Task: estimate the DFT-r2SCAN result for SrLaPt2As2 [P-3m1].
Answer: interband imaginary permittivity ε″ at 3 eV 9.0 and interband imaginary permittivity ε″ at 5 eV 6.4

Task: estimate the DFT-r2SCAN result for tetragonal HfFeRh4Zn2 [P4/mmm, No. 123].
Answer: interband imaginary permittivity ε″ at 0.5 eV 22, interband imaginary permittivity ε″ at 0.75 eV 37, interband imaginary permittivity ε″ at 1 eV 33, interband imaginary permittivity ε″ at 1.25 eV 33, interband imaginary permittivity ε″ at 1.5 eV 29 and interband imaginary permittivity ε″ at 2 eV 25

Q: What does r²SCAN+rVV10 give for Ba4Pt2I [R-3m]?
A: The interband imaginary permittivity ε″ at 0.5 eV is 13, the interband imaginary permittivity ε″ at 0.75 eV is 16, the interband imaginary permittivity ε″ at 1 eV is 14, the interband imaginary permittivity ε″ at 1.25 eV is 17, the interband imaginary permittivity ε″ at 1.5 eV is 11 and the interband imaginary permittivity ε″ at 2 eV is 3.2.

Q: What does DFT-r2SCAN give for cubic Mg3PtN [Pm-3m, No. 221]?
A: The interband imaginary permittivity ε″ at 0.5 eV is 2.3, the interband imaginary permittivity ε″ at 0.75 eV is 3.2, the interband imaginary permittivity ε″ at 1 eV is 8.3, the interband imaginary permittivity ε″ at 1.25 eV is 10, the interband imaginary permittivity ε″ at 1.5 eV is 7.6 and the interband imaginary permittivity ε″ at 2 eV is 8.1.

Q: What does DFT-r2SCAN give for orthorhombic AgGa5 [Cmmm, No. 65]?
A: The interband imaginary permittivity ε″ at 3 eV is 6.5 and the interband imaginary permittivity ε″ at 5 eV is 1.8.

Task: estimate the DFT-r2SCAN result for orthorhombic Ir2ZnSn2 [Immm, No. 71].
Answer: interband imaginary permittivity ε″ at 3 eV 9.0 and interband imaginary permittivity ε″ at 5 eV 16

Task: estimate the DFT-r2SCAN result for rhombohedral Sc4AgInGa2 [R-3m, No. 166].
Answer: interband imaginary permittivity ε″ at 3 eV 14 and interband imaginary permittivity ε″ at 5 eV 9.2

Task: estimate the DFT-r2SCAN result for orthorhombic YSc2CuAl3Ge2 [Amm2, No. 38].
Answer: interband imaginary permittivity ε″ at 3 eV 15 and interband imaginary permittivity ε″ at 5 eV 9.0

Task: estimate the DFT-r2SCAN result for tetragonal Ta3Zn [P4/mmm, No. 123].
Answer: interband imaginary permittivity ε″ at 3 eV 17 and interband imaginary permittivity ε″ at 5 eV 10

Q: What does DFT-r2SCAN give for orthorhombic BaRhPdAl5 [Imm2, No. 44]?
A: The interband imaginary permittivity ε″ at 3 eV is 8.7 and the interband imaginary permittivity ε″ at 5 eV is 6.1.

Task: estimate the DFT-r2SCAN result for cubic MnIrCuGa [F-43m, No. 216].
Answer: interband imaginary permittivity ε″ at 0.5 eV 42, interband imaginary permittivity ε″ at 0.75 eV 31, interband imaginary permittivity ε″ at 1 eV 34, interband imaginary permittivity ε″ at 1.25 eV 35, interband imaginary permittivity ε″ at 1.5 eV 26 and interband imaginary permittivity ε″ at 2 eV 25

Q: What does r²SCAN+rVV10 give for tetragonal La5PtTe4 [I4/mmm, No. 139]?
A: The interband imaginary permittivity ε″ at 0.5 eV is 67, the interband imaginary permittivity ε″ at 0.75 eV is 22, the interband imaginary permittivity ε″ at 1 eV is 9.9, the interband imaginary permittivity ε″ at 1.25 eV is 7.8, the interband imaginary permittivity ε″ at 1.5 eV is 4.8 and the interband imaginary permittivity ε″ at 2 eV is 3.8.

Task: estimate the DFT-r2SCAN result for Nb12WSn3 [Pmmm].
Answer: interband imaginary permittivity ε″ at 0.5 eV 124, interband imaginary permittivity ε″ at 0.75 eV 75, interband imaginary permittivity ε″ at 1 eV 55, interband imaginary permittivity ε″ at 1.25 eV 48, interband imaginary permittivity ε″ at 1.5 eV 39 and interband imaginary permittivity ε″ at 2 eV 27

Q: What does r²SCAN+rVV10 give for tetragonal SrSnP [P4/nmm, No. 129]?
A: The interband imaginary permittivity ε″ at 3 eV is 7.0 and the interband imaginary permittivity ε″ at 5 eV is 9.5.

Task: estimate the DFT-r2SCAN result for orthorhombic Ca5MgPd6 [Immm, No. 71].
Answer: interband imaginary permittivity ε″ at 0.5 eV 70, interband imaginary permittivity ε″ at 0.75 eV 58, interband imaginary permittivity ε″ at 1 eV 41, interband imaginary permittivity ε″ at 1.25 eV 21, interband imaginary permittivity ε″ at 1.5 eV 11 and interband imaginary permittivity ε″ at 2 eV 6.3

Q: What does DFT-r2SCAN give for tetragonal MgAu5Ga [P4/mmm, No. 123]?
A: The interband imaginary permittivity ε″ at 3 eV is 6.8 and the interband imaginary permittivity ε″ at 5 eV is 4.6.